First-principles data

compound & symmetry & system & functional & result \\
\hline
Na2W2O7 & Cmc21 & - & DFT-r2SCAN & calculated direct gap Eg^dir 2.87 eV \\
Zn₃Cs₄As₂S₂ & Cccm & - & HSE06+D3 & calculated direct gap Eg^dir 2.36 eV; calculated Eg^SOC 2.32 eV; density 5.01 g cm⁻³; E_compound − E_competing phases 12 meV per atom \\
InCl (indium(I) chloride) & I4̄2m & - & DFT-HSE06 & calculated direct gap Eg^dir 2.24 eV \\
ordered CuIn₀.₅Al₀.₅Te₂ & I4̄2m & - & HSE06+D3 & calculated direct gap Eg^dir 1.34 eV; calculated Eg^SOC 1.10 eV; density 5.87 g cm⁻³; E_compound − E_competing phases 3 meV per atom \\
CuLiSi₂B₁₂ & C2/m & - & DFT-HSE06 & calculated direct gap Eg^dir 2.39 eV \\
K₄SiSeS₃ & P4̄3n & - & DFT-HSE06 & calculated direct gap Eg^dir 4.12 eV; calculated Eg^SOC 4.04 eV \\
lutetium hafnium tantalum oxide Lu₂Hf₃Ta₂O₁₄ & C2/m & - & DFT-HSE06 & calculated direct gap Eg^dir 4.61 eV \\
TiSi2O6 & Cc & - & DFT-r2SCAN & calculated direct gap Eg^dir 4.91 eV \\
lead sulfide PbS₃ & P4̄2₁m & - & DFT-HSE06 & calculated direct gap Eg^dir 1.54 eV \\
Li4HfTiO6 & C2 & - & r²SCAN+U & calculated direct gap Eg^dir 4.03 eV; calculated Eg^SOC 3.95 eV \\
cesium sodium arsenide CsNa₂As & Pmmn & - & DFT-HSE06 & calculated direct gap Eg^dir 0.84 eV; calculated Eg^SOC 0.75 eV \\
lithium magnesium indium telluride LiMg₂InTe₄ & Pmn2₁ & non-spin-polarized & r²SCAN+rVV10 & calculated direct gap Eg^dir 2.35 eV \\